First-principles data

With r2SCAN meta-GGA, we obtain for Al4OsLa [Pmma, #51] (under biaxial strain of +1.2% in the (010) plane) a longest Os–X distance (X = first-shell neighbor) of 2.645 Å and an ε_zz (z normal to the (010) plane) of -0.843 %.